Computed values

1. Pb3MgI8 (R-3m): optB86b-vdW net spin moment 0.00 μB per atom
2. PtOsO<sub>4</sub> (Cmmm): GGA-PBEsol net spin moment 0.00 μB per atom
3. ArZrCl<sub>3</sub> (P6<sub>3</sub>/mmc): r2SCAN+rVV10 net spin moment 0.02 μB per atom
4. AgVO<sub>3</sub> (R-3): r²SCAN net spin moment 0.00 μB per atom
5. langasite-type Ba<sub>3</sub>Ga<sub>3</sub>TaSi<sub>2</sub>O<sub>14</sub>: r²SCAN net spin moment 0.00 μB per atom
6. Hf3HF11 (Iba2): r²SCAN net spin moment 0.00 μB per atom
7. Ba3H2TeI2 (I4mm): r²SCAN net spin moment 0.00 μB per atom
8. ThSiTe (I4/mmm): r²SCAN net spin moment 0.00 μB per atom
9. NaBaBr<sub>3</sub> (Cmcm): r²SCAN net spin moment 0.00 μB per atom
10. SrAgCd (Imm2): r²SCAN net spin moment 0.00 μB per atom
11. Bi<sub>2</sub>SI (R-3m): rev-vdW-DF2 net spin moment 0.00 μB per atom
12. Ta<sub>6</sub>IrSi (Pm-3): r²SCAN net spin moment 0.00 μB per atom
13. InTeI (P2<sub>1</sub>/c): optB86b-vdW net spin moment 0.00 μB per atom
14. LiLa<sub>2</sub>SbO<sub>6</sub> (R-3): GGA-PBEsol net spin moment 0.00 μB per atom
15. Pb<sub>2</sub>ZnWO<sub>6</sub> (R3m): r²SCAN net spin moment 0.00 μB per atom
16. KNbSiO5 (Imm2): r²SCAN net spin moment 0.00 μB per atom
17. Ni<sub>2</sub>HfTe<sub>2</sub> (P-3m1): GGA-PBE net spin moment 0.00 μB per atom
18. Ge<sub>2</sub>P<sub>2</sub>S<sub>6</sub> (P3): r2SCAN+D4 net spin moment 0.00 μB per atom
19. SiSeS (I2<sub>1</sub>2<sub>1</sub>2<sub>1</sub>): r2SCAN+rVV10 net spin moment 0.00 μB per atom
20. Pb2OF2 (P42/mcm): r2SCAN+rVV10 net spin moment 0.00 μB per atom
21. MgInBr<sub>3</sub> (R-3): optB86b-vdW net spin moment 0.00 μB per atom
22. BaAg<sub>2</sub>GeSi (I4mm): r²SCAN net spin moment 0.00 μB per atom
23. Ba(BH<sub>4</sub>)Br (R3m): r2SCAN+rVV10 net spin moment 0.00 μB per atom
24. Ba<sub>3</sub>NbN<sub>3</sub> (P6<sub>3</sub>/m): r2SCAN+rVV10 net spin moment 0.00 μB per atom